tetragonal GaPSe4 (space group I-4, no. 82), (100)-oriented surface, film 6.0 angstroms in thickness
functional: revPBE
electron affinity: 3.76 eV

monoclinic Cd2P3I (space group C2/c, no. 15), (001)-oriented surface, film 11.1 angstroms in thickness
functional: SCAN
electron affinity: 4.98 eV

InAl2PAs2 (space group Cm), (010) surface, 4.1 Å film
functional: GGA-PBEsol
electron affinity: 3.74 eV

rock-salt NaCl (space group Fm-3m), (001) surface, 5.6 Å film
functional: r²SCAN
electron affinity: 1.20 eV
measured: NaCl (Fm-3m): electron affinity = 0.5 eV (single crystal, from Ag vacuum threshold minus Ag contact barrier, internal photoemission threshold)

m-zirconium dioxide, (010)-oriented surface, film 10.5 angstroms in thickness
functional: LDA
electron affinity: 1.90 eV
measured: ZrO2 (phase not stated): electron affinity = 2.07 eV

CrVBr5Cl, nanosheet
functional: GGA-PBE
remark: doubtful
electron affinity: 5.42 eV

As4Se3S3, sheet
functional: WC
remark: doubtful
electron affinity: 3.69 eV

rhombohedral YKS2 (space group R-3m, no. 166), (11-20)-oriented surface, film 8.1 angstroms in thickness
functional: r²SCAN
electron affinity: 1.99 eV

monoclinic TiS3 (titanium trisulfide) (space group P21/m, no. 11), nanosheet, 2-layer-thick film
functional: optB88-vdW
electron affinity: 5.34 eV

Sc4SSe3Te2, nanosheet
functional: LDA
electron affinity: 5.29 eV

tetragonal HfZrO4 (HZO) (space group P-421m, no. 113), (001)-oriented surface, film 6.4 angstroms in thickness
functional: GGA-PBEsol
electron affinity: 2.38 eV

In2GaAlN4 (space group P3m1), (11-20) surface, 5.1 Å film
functional: HSE06@PBE
electron affinity: 4.45 eV

monoclinic SnGeSTe (space group Cm, no. 8), (010)-oriented surface, film 6.3 angstroms in thickness
functional: WC
electron affinity: 4.12 eV

trigonal Al2NP (space group P3m1, no. 156), (11-20)-oriented surface, film 3.5 angstroms in thickness
functional: SCAN
electron affinity: 3.01 eV

CdHgZnTe3 (space group Imm2), (100) surface, 6.7 Å film
functional: HSE06@PBE
electron affinity: 3.66 eV

trigonal GaIn2As3 (space group P3m1, no. 156), (11-20)-oriented surface, film 4.2 angstroms in thickness
functional: PBE+D3(BJ)
electron affinity: 3.44 eV

rucklidgeite (PbBi2Te4) (space group R-3m), sheet, 1 layer
functional: r²SCAN+rVV10
electron affinity: 4.32 eV

trigonal GaInS2 (space group P-3m1, no. 164), nanosheet, 1L
functional: r²SCAN+D3(BJ)
remark: doubtful
electron affinity: 4.36 eV

cubic MoZnBa2O6 (space group Fm-3m, no. 225), (110)-oriented surface, film 5.8 angstroms in thickness
functional: r²SCAN
electron affinity: 3.10 eV

tetragonal SnPb4S3Te2 (space group I4mm, no. 107), (010)-oriented surface, film 12.5 angstroms in thickness
functional: GGA-PBE
electron affinity: 3.48 eV

A-type Lu2O3 (space group P-3m1), (0001) surface, 11.5 Å film
functional: r²SCAN
electron affinity: 2.44 eV
measured: Lu2O3 (Ia-3): electron affinity = 2 eV

alpha-cristobalite SiO2 (space group P43212), (001) surface, 5.3 Å film
functional: GGA-PBEsol
electron affinity: 4.63 eV
measured: SiO2 (amorphous): electron affinity = 0.9 eV (300 K, approximate)

rhombohedral CdCl2 (cadmium chloride) (space group R-3m, no. 166), nanosheet, 1L
functional: PBE+D3(BJ)
electron affinity: 4.03 eV

orthorhombic Ge2NBr (space group Pmn21, no. 31), nanosheet, 2-layer-thick film
functional: rVV10
electron affinity: 4.61 eV

ZnGa2S4 (zinc thiogallate), nanosheet
functional: PBE+D3
electron affinity: 3.70 eV

Cd4SSe3 (space group Cm), (010) surface, 4.3 Å film
functional: HSE06@PBE
electron affinity: 3.60 eV

monoclinic Hg5SeTe4 (space group Cm, no. 8), (010)-oriented surface, film 4.6 angstroms in thickness
functional: GGA-PBEsol
electron affinity: 3.83 eV

trigonal AgGaO2 (silver gallium oxide) (space group P3m1, no. 156), (11-20)-oriented surface, film 7.8 angstroms in thickness
functional: GGA-PBE
electron affinity: 5.20 eV

rhombohedral Sb2SeTe2 (space group R3m, no. 160), nanosheet, 2-layer-thick film
functional: r²SCAN+D4
remark: doubtful
electron affinity: 4.87 eV

rhombohedral FeTiI6 (space group R3, no. 146), nanosheet, 1L
functional: rVV10
electron affinity: 5.15 eV

rhombohedral Al2PAs (space group R3m, no. 160), (11-20)-oriented surface, film 5.9 angstroms in thickness
functional: revPBE
electron affinity: 5.03 eV

tetragonal InScN2 (space group I41/amd, no. 141), (001)-oriented surface, film 6.8 angstroms in thickness
functional: LAK
electron affinity: 3.34 eV